DFT results

HSE06 (partly with r2SCAN force constants) + T-matrix and Boltzmann transport predicts that calcium incorporated on the carbon sublattice in 4H-carborundum (4H polytype, hexagonal (h) C site, charge +3, 1 unpaired electron, Ca relaxed off the site, no free-carrier scattering, 1e20 defects/cm³, 300 K, relaxation-time approximation) (remark: the same calculation in r2SCAN missed its lab check on dopants that give free carriers; the defect's scattering is probably a little low; leaves out scattering by the defect's spin or reorientation; may not be converged in the phonon mesh; rough, as its electronic state depends on the k-points) has a frequency at which the cumulative κ_L reaches 50% of its total of 2.6 THz and a phonon mean-free-path threshold below which 50% of heat conduction occurs of 480 nm.
DD-PBE0 on HSE06 geometries predicts that a silicon–hafnium defect pair (Si_Zr–Hf_Zr) in monoclinic zirconium(IV) oxide (space group P21/c) (charge -1, spin 1/2, about C1 symmetry) has a total hafnium spin population of 0.01 electrons, a total oxygen spin population of 0.34 electrons, a total silicon spin population of 0.61 electrons and a total zirconium spin population of 0.04 electrons.
one-shot HSE06 on r2SCAN+rVV10 orbitals and geometries gives a nonpolar o-phase (Pbcn) Hf0.5Zr0.5O2 (110) film with 4 layers of metal ions and vacuum on both sides (indexed on a 5.0 × 5.7 × 5.2 Å cell, Hf and Zr in alternate planes, with 3 H2O taken up on each face per 39 Å² cell) (remark: not checked against measurements; it may have no barrier to the lower form; only metastable) an energy with respect to the bulk monoclinic (P21/c) phase and isolated H2O at 0 K of 18.9 meV per cation.
r2SCAN + Kubo-Greenwood on PBEsol geometries predicts that randomly distributed substitutional V on Al sites in nickel monoaluminide (space group Pm-3m) (11.8 per 100 lattice sites, or 24% of the Al sites, begun with parallel moments, atoms at rest, averaged over directions, two spin channels in parallel) (remark: spin mixing could raise it; this functional tends to overestimate metals' moments) has a ρ_0 of 103 μΩ·cm and a ρ_res/c (c = defect concentration) of 8.7 μΩ cm per % of sites.
PBE0-D3(BJ)//ωB97X-D3(BJ) predicts that gaseous Rh(NH2)Cl2 has a singlet–triplet gap (E_S − E_T) of 11.8 kJ/mol.
r2SCAN+rVV10 gives the band of the Ta-Cl stretch of Cl bonded to Ta (one mode per cell) at the reacting site after the step TaCl5 → TaCl4* + Cl* on bare Ir(111) (1.0 nm² cell) (remark: the product may have lower forms) a mean internuclear distance r of the bonds taking part in the stretch of 2.294 Å and a longitudinal interatomic force constant (Cartesian IFC) of the bond of 13.1 eV/Å².
ωB97M-V//r2SCAN+rVV10 predicts that the reaction La* + Cl* + CF3COOH(g) → La(CF3COO)* + HCl(g) at a top La atom (originally bonded to 8 Cl) on LaCl3(10-10) (1.96 nm² cell) (remark: not checked against measurements) has a reaction energy ΔE for taking up the ligand of -0.39 eV.
PBEsol on r2SCAN geometries gives Zn migration by the vacancy mechanism in AuAl2 (space group Fm-3m) (on Al's site, paired with a vacancy of Al, rich limits set by the pure elements or spontaneous vacancies, ignoring other compounds) (remark: the same calculation in r2SCAN missed its lab check; diffusion in real samples may be far faster) a diffusion activation energy at the equilibrium vacancy concentration under Au-rich conditions of 2.19 eV and a diffusion activation energy at the equilibrium vacancy concentration under Al-rich conditions of 2.87 eV.
TASK predicts that N on O's site near the interface of amorphous Al2O3 on amorphous InGaZn4O7 (2.3 Å into the amorphous Al2O3 from interface 1, at a site bonded to 4 Al) (remark: one site in one model; one charge is only metastable; the glass itself may hold the carrier; includes a wider rearrangement of the stack; not converged with the cell's size; the same calculation in HSE06 missed its lab check) has an ε(+5/+4) − E_VBM, a-InGaZn4O7 of -0.43 eV.
DFT-r2SCAN gives an O atom (bonded to 3 Ga; 3.19 Å from the defect) at an O vacancy holding one H (charge -1; as H on metal; the missing O was bonded to 3 Ga; nearest metals Ga at 1.6 Å, Ga at 1.7 Å, Ga at 2.2 Å, Ga at 3.2 Å and Ga at 3.3 Å) in amorphous Ga-Zn oxide (Ga:Zn = 5:1) (remark: not checked against measurements; a learned potential made the glass; metals trap two of the electrons; without the cell's charged background, about 0.2 eV higher per unit of positive charge; with the core hole its sign may differ) an initial-state O 1s core-level binding energy shift relative to the O average in the defect-free film of -0.10 eV and a change in the atom's initial-state O 1s binding energy on introducing the defect of -0.07 eV.
LAK ΔSCF on r2SCAN geometries predicts that the O atom (of those within 4 Å) whose 1s level changes most at an O vacancy (charge +2) in amorphous InGaZnO_x (In/Ga/Zn molar ratio 5/1/6) (remark: not checked against measurements; a learned potential made the glass; without the cell's charged background, about 0.2 eV higher per unit of positive charge; some sites aren't minima in HSE06; some sites include a lasting rearrangement of the glass) has a mean O 1s binding-energy shift of the 5 sites coordinated by 1 In and 3 Zn, referenced to the mean for O in the defect-free film of 0.61 eV.
RPBE//r2SCAN+rVV10 predicts that the reaction Hf* + 4 Cl* + 3 CH3SH(g) → Hf vacancy + HfCl(SCH3)3(g) + 3 HCl(g) at a top Hf atom (originally bonded to 4 O and 3 Cl) on chlorine-terminated m-HfO2(-111) with a Cl surface density of 9.2 nm⁻² (1.31 nm² cell) (remark: r2SCAN+rVV10 missed its lab check on which materials etch; includes the strain of a crowded layer; may include a rearrangement of the surface) has an overall reaction energy per atom removed of -0.23 eV.
HSE06-D3(BJ)//r2SCAN+rVV10 with a ωB97M-V cluster correction predicts that the etch step (*Si)3Si• + PF5(g) → (*Si)3SiF + PF4(g) (the dangling bond taking F from PF5) on Si(111), with one F on each top Si atom (1.15 nm² cell) (remark: r2SCAN+rVV10 missed its lab check on barriers; a structure isn't fully relaxed; semilocal DFT tends to lower or remove radicals' barriers) has an apparent activation barrier relative to the separated reactants of 0.85 eV.
ωB97M-V/SMD//B3LYP-D4 gives the aqueous cleavage of the Al-N bond of Al(OH)2(H2O)-NHAl(OH)2(H2O) (a cluster model of AlN) by H2O2 (keeping its O-O bond) (3 further explicit waters, etchant at 1 mol/L, a path on which the metal first binds the new group) (remark: this method missed its lab check; the metal has fewer neighbors than in many solids, so may react far more easily than its film; the metal may hold too few waters; ωB97M-V's barriers on metals are below measured ones; forms with a further bridge, which can be much lower, were left out) a ΔE‡_elec(gas) contribution to ΔG‡ (25 °C) of 74.4 kJ/mol, a continuum solvation contribution to the Gibbs energy of activation at 25 °C of 6.3 kJ/mol, a ΔZPE‡ at 25 °C of -12.7 kJ/mol, a thermal enthalpy contribution to the Gibbs free energy of activation at 25 °C of 0.4 kJ/mol and a contribution of the entropy of activation to ΔG‡ at 25 °C (−TΔS‡) of -1.1 kJ/mol.
optB88-vdW//rev-vdW-DF2 gives MoF6 adsorbed on Mo(321) with a precoverage of 7.2 CO nm⁻² (1.11 nm² cell) (remark: a rough estimate, and no saddle; the path's top lies elsewhere) a molecular penetration barrier of the covering layer, gas-phase reference of 0.09 eV.
LAK on r2SCAN geometries gives an In atom (bonded to 6 O at 2.10 to 2.37 Å) in amorphous InGaZnO_x (In/Ga/Zn molar ratio 4/1/1) (defect-free, quenched sample 6) (remark: such values missed their lab check, which had only other elements; a learned potential made the glass) a ¹¹⁵In NQCC (C_Q) of 209 MHz.